| Crystal | Symmetry | Functional | Net magnetic moment [μB/atom] |
|---|---|---|---|
| CrFe₁₁Si₄ | R-3m | DFT-r2SCAN | 0.0 |